We ran r2SCAN ΔSCF on r2SCAN+rVV10 geometries on a C atom (in CH3; bonded to 3 H, and to 2 Cu of the surface) of the adsorbed product of the step AlMe3 → AlMe2* + Me* on pristine copper (100) substrate (at a coverage of 0.99/nm²) (remark: its lab check passed, but had no case like this; the product may have lower forms) and found that its C 1s core-level binding energy (CLBE, Fermi-level reference, aligned to one measured peak) is 283.30 eV.